Simulation summary

BaZnCr2O8 (space group R-3), neutral Zn vacancy, 48-atom cell, from the pure elements by r²SCAN+rVV10 → energy of formation 7.69 eV
titanium vanadium antimonide (TiV₂Sb) (space group P4₂/mmc), neutral vacancy on the vanadium sublattice, 32-atom supercell, referenced to the pure elements by DFT-LDA (remark: doubtful: it includes the strain energy of another functional's geometry) → energy of formation 1.74 eV
intermetallic ZrAg₂In (space group Fm3̄m), neutral vacancy on the In sublattice, 32-atom supercell, referenced to the pure elements by HSE06 hybrid DFT (remark: doubtful: it includes the strain energy of another functional's geometry) → energy of formation 1.93 eV
Ag3In7Sn2 (space group P3m1), neutral H interstitial, 36-atom cell, from the pure elements by HSE06 hybrid DFT (remark: doubtful: it includes the strain energy of another functional's geometry) → energy of formation 0.94 eV
intermetallic Pt₂Pd₉Ag (space group P4/mmm), neutral interstitial O atom, 24-atom supercell, referenced to the pure elements by r2SCAN meta-GGA → energy of formation 1.05 eV
intermetallic Ag₄Cu₃ (space group I4mm), neutral vacancy on the Ag sublattice (next to 8 Ag and 5 Cu), 35-atom host supercell, Ag-rich regime by HSE06 hybrid DFT (remark: doubtful: it includes the strain energy of another functional's geometry) → energy of formation 0.82 eV
hafnium tin oxide (HfSn₃O₈) (space group P2), neutral interstitial Cu atom, 24-atom supercell, referenced to the pure elements by N12 (remark: doubtful: it includes the strain energy of another functional's geometry) → energy of formation 3.58 eV
Li2CrCl4 (space group C2/c), neutral Cr interstitial, 28-atom cell, from the pure elements by DFT (PBEsol) (remark: not the ground state) → energy of formation 2.92 eV
Cu₂Sb₂Se₅, neutral Se on the Cu site in a sheet, 36-atom supercell, referenced to the pure elements by DFT (PBEsol) → energy of formation 0.79 eV
FeSr₄SbO₈ (space group Cmmm), neutral vacancy on the O sublattice (next to 1 Fe), 28-atom supercell, referenced to the pure elements by HSE06 hybrid DFT (remark: not the ground state; doubtful: it includes the strain energy of another functional's geometry) → energy of formation 4.73 eV
CuSn2SeS3 (space group R-3m), neutral C interstitial, 28-atom cell, from the pure elements by PET-OMat-S (machine-learned potential) → energy of formation 2.89 eV
Zr6SnBi2 (space group P31m), neutral Zr vacancy (11-fold site), 27-atom cell, from the pure elements by HSE06 hybrid DFT (remark: doubtful: it includes the strain energy of another functional's geometry) → energy of formation 2.15 eV
scandium molybdenum boride (ScMoB₂) (space group Amm2), neutral vacancy on the B sublattice (8-fold site), 28-atom supercell, referenced to the pure elements by vdW-DF3-opt1 (remark: doubtful: it includes the strain energy of another functional's geometry) → energy of formation 2.66 eV
MgRhCu2 (space group P4/mmm), neutral Cu-on-Rh antisite, 32-atom cell, from the pure elements by DFT (PBEsol) → energy of formation 0.20 eV
Ga₇InP₂As₆ (space group Cmm2), neutral interstitial Ga, 32-atom supercell, referenced to the pure elements by MACE-MPA-0 (machine-learned potential) → energy of formation 2.13 eV
titanium tantalum nickel silicide (TiTaNi₂Si₂) (space group Amm2), neutral vacancy on the Si sublattice (10-fold site), 24-atom supercell, referenced to the pure elements by rev-vdW-DF2 (remark: doubtful: it includes the strain energy of another functional's geometry) → energy of formation 1.95 eV